Simulation summary

Ta₂AlC (P6₃/mmc), Niᵢ
functional: r2SCAN meta-GGA
local magnetic moment on Ni: 0 μ_B
relaxation volume ΔV_rel: 6.9 Å³
nearest Ni–Al separation: 2.18 Å
nearest Ni–Ta separation: 2.80 Å